DFT results

* Ta8HgMg15N24 (P1): r²SCANh computed energy band gap 3.71 eV
* Ag2InAlO4 (P-3m1): r2SCAN mass per unit volume 6.82 g cm⁻³, ΔE vs. competing phases 96 meV/atom, cohesive energy (E_coh) 4.50 eV atom⁻¹